First-principles data

BaCu2SeSiTe3 in Cm was studied in GGA-PBEsol, where its density equals 5.880 g/cm³, its mean distance to the nearest neighbour equals 2.546 Å, its lattice constant a equals 9.510 Å, its lattice constant b equals 9.480 Å, its lattice constant c equals 6.266 Å and its β of the conventional cell equals 131.1 °.
Within HSE06+D3, AlS in Fmm2 is found to have a density of 2.204 g/cm³, a mean distance to the nearest neighbour of 2.301 Å, a lattice constant a of 3.551 Å, a lattice constant b of 16.33 Å, a lattice constant c of 6.136 Å and a mean distance from the Al site to its first shell of neighbours of 2.301 Å.
Within r²SCAN, Hg5SeTe4 in I-4 is found to have a density of 7.726 g/cm³, a mean distance to the nearest neighbour of 2.766 Å, a lattice constant a of 10.26 Å, a lattice constant c of 6.500 Å and a mean distance from the Hg site to its 4 nearest neighbours of 2.813 Å.
AuCuSc in Cmcm was studied in r²SCAN, where its density equals 9.804 g/cm³, its mean distance to the nearest neighbour equals 2.691 Å, its lattice constant a equals 4.287 Å, its lattice constant b equals 9.223 Å, its lattice constant c equals 5.234 Å and its mean distance from the Au site to its 11 nearest neighbours equals 2.829 Å.
LaSSeTl in P-6m2 was studied in r²SCAN, where its density equals 6.105 g/cm³, its mean distance to the nearest neighbour equals 3.046 Å, its lattice constant a equals 4.333 Å, its lattice constant c equals 15.20 Å and its mean distance from the La site to its 6 nearest neighbours equals 2.964 Å.
AuCuPd8 in Cmmm was studied in r²SCAN, where its density equals 12.42 g/cm³, its mean distance to the nearest neighbour equals 2.737 Å, its lattice constant a equals 3.875 Å, its lattice constant b equals 19.85 Å, its lattice constant c equals 3.866 Å and its mean distance from Cu to its 12 nearest neighbours equals 2.751 Å.
CsF3Nb in Pm-3m was studied in r²SCAN, where its density equals 5.605 g/cm³, its mean distance to the nearest neighbour equals 2.369 Å, its lattice constant a equals 4.376 Å and its mean distance from the Nb site to its 6 nearest neighbours equals 2.188 Å.
Within HSE, CaAg2SiSe3S in P1 is found to have a density of 4.661 g/cm³, a mean distance to the nearest neighbour of 2.370 Å, a lattice constant a of 6.218 Å, a lattice constant b of 6.362 Å, a lattice constant c of 6.358 Å and a mean distance from Se to its nearest neighbour of 2.287 Å.
Within r²SCAN, CdLa3O in Pm-3m (+2% uniaxial strain along [110]) is found to have a density of 6.825 g/cm³, a mean distance to the nearest neighbour of 2.751 Å, a shortest distance from La to its first shell of neighbours of 2.530 Å, a longest distance from La to its first shell of neighbours of 2.560 Å and a mean transverse strain of -0.514 %.
As3Cs4PZn4 in Imm2 was studied in HSE, where its density equals 4.738 g/cm³, its mean distance to the nearest neighbour equals 2.888 Å, its lattice constant a equals 4.243 Å, its lattice constant b equals 23.56 Å, its lattice constant c equals 7.354 Å and its mean distance from P to its 3 nearest neighbours equals 2.409 Å.
Experiment gives unstrained BN (cubic (β), F-43m) a density of 3480 kg/m³, or 3.48 g/cm³. Within r²SCAN, c-BN (uniaxial strain ∥ [001]: +1.2%) is found to have a density of 3.467 g/cm³, a mean distance to the nearest neighbour of 1.569 Å, a shortest distance from B to its first shell of neighbours of 1.569 Å, a longest distance from B to its first shell of neighbours of 1.569 Å and a mean transverse strain of -0.203 %.
Experimentally, Mg2O4Sn (Fd-3m) has a density of 4.74 g/cm³. Within r²SCAN, Mg2O4Sn in Pbam is found to have a density of 4.948 g/cm³, a mean distance to the nearest neighbour of 2.029 Å, a lattice constant a of 5.148 Å, a lattice constant b of 9.828 Å, a lattice constant c of 3.069 Å and a mean distance from Sn to its 6 nearest neighbours of 2.067 Å.
Within GGA-PBEsol, CuAl2-type CuIn2 is found to have a density of 8.476 g/cm³, a mean distance to the nearest neighbour of 2.752 Å, a lattice constant a of 6.569 Å, a lattice constant c of 5.324 Å and a mean distance from the Cu site to its 10 nearest neighbours of 2.770 Å.
Nb5Fe in P4/mmm was studied in r²SCAN, where its density equals 8.490 g/cm³, its mean distance to the nearest neighbour equals 2.783 Å, its lattice constant a equals 3.243 Å, its lattice constant c equals 9.680 Å and its mean distance from the Fe site to its 8 nearest neighbours equals 2.737 Å.
Within r²SCAN, Hf2N2Ti in R3m is found to have a density of 10.96 g/cm³, a mean distance to the nearest neighbour of 2.191 Å, a lattice constant a of 3.138 Å, a lattice constant c of 23.08 Å and a mean distance from the Ti site to its 6 nearest neighbours of 2.222 Å.
N2Ti3W in Imm2 was studied in r²SCAN, where its density equals 7.923 g/cm³, its mean distance to the nearest neighbour equals 2.032 Å, its lattice constant a equals 4.101 Å, its lattice constant b equals 4.234 Å, its lattice constant c equals 8.582 Å and its mean distance from the W site to its 3 nearest neighbours equals 2.055 Å.